DFT results

ZrCl₄ adsorbate on a bare hexagonal La₂O₃(0001) slab, undissociated, 0.83 molecules/nm² by r2SCAN+rVV10 -> shortest bond from adsorbate Cl to surface La 3.17 Å, shortest bond from adsorbate Zr to surface O 1.89 Å, largest change in Zr-Cl bond length on adsorption 0.252 Å